Simulation summary

## second intermediate formed during Si–N scission of the Si3N4 model cluster Si(NH2)3-NH2 by OH⁻ in water, 2 further explicit waters, etchant at 1 mol/L, associative path; at this point: adduct
ωB97M-V/SMD//B3LYP-D4 results
WBI(Si–N_leaving): 0.39
q_IAO(central Si): 1.72 e
IAO partial charge of the leaving nitrogen atom: -0.79 e
Si-O Wiberg bond order (new bond): 0.57